Computed values

C substituting for P (4-fold site) in Y2Ir4CuP3 (space group P-4m2) (1 in 12) was studied in HSE06 hybrid DFT (remark: doubtful: it includes the strain energy of another functional's geometry), where its substitution energy equals 3.00 eV. Tungsten on the niobium site in Ti3Ta4NbC4 (space group #156) (on 1 of 4 sublattice sites) was studied in MS-B86bl (remark: doubtful: it includes the strain energy of another functional's geometry), where its substitution energy equals 0.57 eV. Germanium on the copper site in 3R-LaCuO2 (on 1 of 8 sublattice sites) was studied in HSE06 hybrid DFT, where its substitution energy equals 1.08 eV. Sulfur on the oxygen site (site 3 of 4) in mullite-type Bi2Fe4O9 (on 1 of 18 sublattice sites) was studied in DFT (PBEsol) (remark: not the ground state; doubtful: the cells may be in different spin or electronic states, so their differences needn't come from the stated change), where its substitution energy equals 2.79 eV. Manganese on the zirconium site in t-ZrO2 (on 1 of 8 sublattice sites) was studied in DFT (PBEsol), where its substitution energy equals 6.42 eV. Within HSE06 hybrid DFT, palladium on the copper site in YCuOSe (space group #129) (on 1 of 8 sublattice sites) (remark: doubtful: it includes the strain energy of another functional's geometry) is found to have a substitution energy of 0.79 eV. Within SevenNet-l3i5 (machine-learned potential), nickel on the copper site (2-fold site) in CuSbS2 (space group #2) (on 1 of 8 sublattice sites) is found to have a substitution energy of -0.43 eV. Within rVV10, tin on the antimony site (site 2 of 4) in ordered Sb2Se0.5Te2.5 (space group #160) (on 1 of 16 sublattice sites) is found to have a substitution energy of -0.31 eV. Arsenic on the selenium site (site 2 of 2) in Ca2MgSe3 (space group #71) (on 1 of 15 sublattice sites) was studied in HSE06 hybrid DFT (remark: doubtful: it includes the strain energy of another functional's geometry), where its substitution energy equals 2.95 eV. Niobium on the tungsten site in Ra2ScWO6 (space group #225) (on 1 of 4 sublattice sites) was studied in r2SCAN+SOC, where its substitution energy equals -2.72 eV. Within BEEF-vdW, zinc on the indium site in ordered In0.4Ga0.6As0.8Sb0.2 (space group #22) (on 1 of 6 sublattice sites) is found to have a substitution energy of -0.08 eV. Within r2SCAN+D3(BJ), aluminum on the germanium site in Hf2PdGe2 (space group #127) (on 1 of 12 sublattice sites) is found to have a substitution energy of 0.16 eV. Within HSE06 hybrid DFT, arsenic on the sulfur site in ordered PtS0.25Se1.5Te0.25 (space group #1) (on 1 of 4 sublattice sites) (remark: doubtful: it includes the strain energy of another functional's geometry) is found to have a substitution energy of 0.24 eV. Vanadium on the niobium site (site 3 of 3) in BaNb7O9 (space group #123) (on 1 of 14 sublattice sites) was studied in HSE06 hybrid DFT, where its substitution energy equals 0.16 eV. Within r2SCAN meta-GGA, antimony on the vanadium site in CV2 (space group #164) (on 1 of 18 sublattice sites) is found to have a substitution energy of 3.57 eV. Arsenic on the magnesium site (6-fold site) in tetragonal Mg2TiO4 (on 1 of 8 sublattice sites) was studied in HSE06 hybrid DFT, where its substitution energy equals 6.13 eV. Within MACE-MPA-0 (machine-learned potential), lithium on the niobium site in NbAu2 (space group #191) (on 1 of 9 sublattice sites) is found to have a substitution energy of 0.04 eV. Te substituting for N in Al6C3N2 (space group R-3m) (1 in 8) was studied in DFT-LDA (remark: doubtful: it includes the strain energy of another functional's geometry), where its substitution energy equals 6.36 eV. As substituting for C (site 2 of 2) in AgC2N3 (space group Pnma) (1 in 16) was studied in OFR2 (remark: doubtful: it includes the strain energy of another functional's geometry), where its substitution energy equals 1.85 eV. Nickel on the cobalt site (next to 12 Co) in IrCo7 (space group #225) (on 1 of 28 sublattice sites) was studied in TM (remark: doubtful: it includes the strain energy of another functional's geometry), where its substitution energy equals -0.03 eV. Within DFT-LDA, Al substituting for In in AgCd2InS4 (space group I-42m) (1 in 5) (remark: doubtful: it includes the strain energy of another functional's geometry) is found to have a substitution energy of -1.41 eV. Zn substituting for Mg (site 1 of 2) in clinopyroxene MgGeO3 (space group C2/c) (1 in 8) was studied in r2SCAN+rVV10, where its substitution energy equals 3.10 eV. Within TM, silicon on the carbon site in Lu3TlC (space group #221) (on 1 of 8 sublattice sites) (remark: doubtful: it includes the strain energy of another functional's geometry) is found to have a substitution energy of 2.73 eV. Aluminum on the iron site in MnFe (space group #187) (on 1 of 18 sublattice sites) was studied in r2SCAN+rVV10, where its substitution energy equals -0.63 eV. Within r2SCAN meta-GGA, silver on the copper site in CoCu2Al4 (space group #12) (on 1 of 10 sublattice sites) is found to have a substitution energy of 0.52 eV. Within rVV10, As substituting for Te (site 1 of 4) in HfTiSe2Te2 (space group P3m1) (1 in 12) is found to have a substitution energy of 0.58 eV. Copper on the ruthenium site (site 2 of 3) in La2Ru3CoGa4 (space group #21) (on 1 of 9 sublattice sites) was studied in r2SCAN meta-GGA, where its substitution energy equals -0.15 eV. Indium on the germanium site in Zr5TaGe4 (space group #83) (on 1 of 12 sublattice sites) was studied in r2SCAN meta-GGA, where its substitution energy equals 1.86 eV. Gold on the rhodium site in TiRh3 (space group #194) (on 1 of 18 sublattice sites) was studied in DFT (PBEsol), where its substitution energy equals 0.34 eV. Manganese on the vanadium site in Ti2VMoC4 (space group #160) (on 1 of 4 sublattice sites) was studied in HSE06 hybrid DFT (remark: doubtful: it includes the strain energy of another functional's geometry), where its substitution energy equals 1.63 eV. Sc substituting for Sn in chalcopyrite ZnSnAs2 (space group I-42d) (1 in 10) was studied in DFT (PBEsol) (remark: doubtful), where its substitution energy equals -0.70 eV. Tungsten on the hafnium site in AlB2-type HfB2 (on 1 of 8 sublattice sites) was studied in DFT (PBEsol), where its substitution energy equals 2.67 eV.